Calculated properties

At the DFT (r2SCAN) level, IrRh₃ (space group No. 139) shows a density of electronic states g(E) within roughly 0.4 eV on either side of the Fermi level of 1.161 states/eV per atom.

At the r2SCAN+rVV10 level, the (0001) surface of Cu3In2 (space group P-3m1) (16.1 Å film) shows a WF of 4.26 eV.